Calculated properties

1. NbWMo2 (P2/m), +2% biaxial strain in the (001) plane: DFT (PBE) lattice constant a 2.827 Å, lattice constant b 4.598 Å, lattice constant c 5.238 Å, density 11.63 g/cm³, mean distance to the nearest neighbour 2.731 Å, shortest distance from Nb to its first shell of neighbours 2.739 Å
2. GaAl2Sb3 (P3m1): DFT (PBEsol) density 4.650 g/cm³, mean distance to the nearest neighbour 2.659 Å, lattice constant a 4.351 Å, lattice constant c 10.65 Å, mean distance from the Sb site to its 4 nearest neighbours 2.664 Å